Computed values

With DFT-r2SCAN, we obtain for AgSrTe2 (P4/nmm) an average volume per atom of 29.6 Å3/atom.